Computed values

GaMgRu (space group Pmmm) was studied in SOGGA, where its cell volume per atom equals 17.8 A^3/atom.
Within PET-MAD-S 1.6 (machine-learned potential), C₄Ti₃V (space group I4/mmm) is found to have a c44 of 146.7 GPa, a Hill-averaged Poisson ratio of 0.221, a longitudinal sound velocity vl (polycrystalline) of 9.635 km s⁻¹, a transverse acoustic velocity vT in polycrystalline form of 5.765 km s⁻¹ and a ΘD (elastic) of 883.3 K.